With HISS+SOC, we obtain for Bi5SbS4Te5 (Cm) (remark: doubtful: the gap is so narrow that the bands may be inverted) a conduction-band effective mass of 0.13 m_0.
Calculations on the NbTa2TiC4(1 1 0) surface (P4mm) (11.0 Å slab) with HSEsol yield a DOS within ~0.2 eV of EF of 0.278 states/eV per atom.